First-principles data

crystal	space group	functional	remark	energy relative to the C2221 structure [meV/atom]
SiSe2	P63/mmc	MACE-MPA-0 (machine-learned potential)	doubtful: it includes the strain energy of another functional's geometry	358.4